[HISS + transition-state theory with a kT/h prefactor] near-interfacial V_O in model 2 of an amorphous SiO2/InGaZnO4 bilayer, both layers amorphous, 3.2 Å into the amorphous InGaZnO4 from interface 1, total charge +2, reaction: H in the O vacancy + H on a nearby anion → the vacancy + H2 (remark: one path at one site in one model; may include a change elsewhere in the stack; not checked against measurements): log10 of the zero-point-corrected forward rate per second (at 125 °C) = -4.7, log10 of the zero-point-corrected forward rate per second (at 400 °C) = 2.8
[r²SCAN+rVV10//rev-vdW-DF2] AlCpI2 adsorbed on Al-terminated Al3Ta(110) (remark: the same calculation in rev-vdW-DF2 missed its lab check): adsorption energy (negative if bound) = -2.58 eV, formation energy (against Al(s), CH4(g), HI(g) and H2(g)) = 1.86 eV
[r²SCAN+rVV10] silicon (100) surface, initially bare with p(2×2) buckled dimers, with 1.7 × 10¹⁴ H atoms/cm² adsorbed, surface unit cell of 1.18 nm²: mean Bader charge (added H bonded to 1 Si) = -0.66 e, mean H-Si bond length (added H bonded to 1 Si) = 1.492 Å
[DFT (r2SCAN)] C (space group Fd-3m), inclusion of four hexagonally stacked layers on (111), both faces together: expansion normal to the fault = 0.114 Å
[PBE0-D3(BJ)/SMD//B3LYP-D4] reaction in which peracetic acid oxidizes the Ge–Si bond of the SiGe model cluster Ge(SiH3)2(OH)–SiH3 in water, 3 additional explicit water molecules, 1 M etchant, stepwise oxidation (remark: this method missed its lab check; the change with temperature is unreliable; the vibrations don't confirm a saddle; ωB97M-V's barriers for Ge and SiGe are far above those from measured etch rates): log10 of the Eyring rate per bond in s⁻¹ (80 °C, 1 mol/L of etchant) = 0.9
[ωB97M-V//ωB97X-D3(BJ)] gas-phase reaction GaF3(CO)⁻ → GaF3⁻ + CO (remark: not checked against measurements): dissociation energy at 0 K = 0.34 eV
[DFT (r2SCAN)] zinc blende GeSi, (B_Si–O_i) defect complex, ordered phase of the alloy, minimum-energy defect configuration at each q (remark: not checked against measurements): lowest principal value of the elastic dipole (positive if it expands the crystal) (charge -1, Fermi level at the valence band top) = -7.1 eV, middle principal value of the elastic dipole (positive if it expands the crystal) (charge -1, Fermi level at the valence band top) = -7.1 eV, highest principal value of the elastic dipole (positive if it expands the crystal) (charge -1, Fermi level at the valence band top) = 7.1 eV
[transition-state theory on r²SCAN+rVV10] OH-terminated amorphous SiO2 (4.1 OH nm⁻²), tricarbonyl(1,3-cyclohexadiene)ruthenium adsorbed on a full inhibitor layer of butylphosphonic acid (bound by BuPO3H2 + OH* → PC4H10O3* + H2O; 3.4 per nm²), less one molecule per cell,, 1.45 nm² surface unit cell (remark: not checked against measurements; one patch of a glass that a learned potential made; the slab has a lower form; with estimated vibrations): Arrhenius activation energy of molecular desorption (250 °C) = 0.73 eV, log10 of the prefactor of molecular desorption in s⁻¹ (250 °C) = 18.1, log10 of the rate constant of molecular desorption in s⁻¹ (150 °C) = 9.4, log10 of the rate constant of molecular desorption in s⁻¹ (250 °C) = 11.1, log10 of the rate constant of molecular desorption in s⁻¹ (350 °C) = 12.2
[PW6B95-D3(BJ)//ωB97X-D3(BJ)] the gas-phase addition RuO4 + H2 → RuH(O)3(OH) (remark: not checked against measurements; a species has a lower, rearranged form): reaction enthalpy at 298 K = 47.3 kJ/mol
[optB88-vdW//rev-vdW-DF2] HCOOH* + Cl* → HCOO* + HCl* step on the (111) surface of Ir (remark: not checked against measurements): reaction energy (each species adsorbed separately) = 0.48 eV
[scalar-relativistic MP2] an isolated pair of neutral Mg and Zn atoms, lowest electronic state found, relative to the separate atoms (remark: not checked against measurements): interaction energy (1.8 Å apart) = 4.184 eV, interaction energy (2 Å apart) = 2.275 eV, interaction energy (2.2 Å apart) = 1.209 eV, interaction energy (2.4 Å apart) = 0.623 eV, interaction energy (2.6 Å apart) = 0.304 eV, interaction energy (2.8 Å apart) = 0.133 eV
[HSE06 on r²SCAN geometries] a-In-Zn-O (cation ratio In:Zn = 5:1), O atom (bonded to 4 In at 2.13 to 2.24 Å), pristine, quenched model 2 (remark: such values missed their lab check; a learned potential made the glass): quadrupole coupling C_Q of ¹⁷O = 2.16 MHz
[PBEsol ΔSCF on HSE06 geometries] monoclinic HfO2(001) on amorphous SiO2, O atom (bonded to 3 Hf at 2.07 to 2.10 Å; 2.8 Å from the defect's centre; 3.2 Å into the monoclinic HfO2 from the interface) at an O vacancy with added 2 H (charge 0; 1.2 Å into the monoclinic HfO2 from the interface) in a stack (remark: atoms' shifts narrowly missed their lab check; one small model of the interface): core-level O 1s binding-energy shift (relative to the mean line inside the monoclinic HfO2 without the defect) = 0.04 eV, initial-state part of the O 1s shift (relative to the mean line inside the monoclinic HfO2 without the defect) = 0.07 eV, final-state (screening) part of the O 1s shift (relative to the mean line inside the monoclinic HfO2 without the defect) = -0.03 eV
[DFT (PBEsol)] CuLuSi (space group P6_3/mmc, no. 194), r2SCAN-relaxed structure: mean Fermi velocity = 5.18 ×10⁵ m/s
[ωB97M-V//ωB97X-D3(BJ)] the gas-phase dissociation CH2I2 → CHI2 + H (remark: not checked against measurements): bond dissociation energy at 0 K = 4.10 eV
[LAK on r²SCAN geometries] a-In-Ga-O (cation ratio In:Ga = 3:1), Ga atom (neighbours O at 1.85, 1.86 and 1.92 Å; nearest metal In at 3.16 Å; 1.8 Å from the defect) with the most spin in its sphere at an O vacancy (charge +1; the missing O was bonded to 2 In and 1 Ga; nearest metals Ga at 1.8 Å, In at 2.5 Å, In at 2.6 Å, Ga at 2.9 Å and In at 3.6 Å) (remark: not checked against measurements; a learned potential made the glass; it may ionize in a larger cell; the isotropic part lacks core polarization; this form is never the stable one in HSE06): isotropic ⁶⁹Ga hyperfine coupling = 2332 MHz, principal ⁶⁹Ga hyperfine value (smallest in size) = 2257 MHz, principal ⁶⁹Ga hyperfine value (middle in size) = 2259 MHz, principal ⁶⁹Ga hyperfine value (largest in size) = 2480 MHz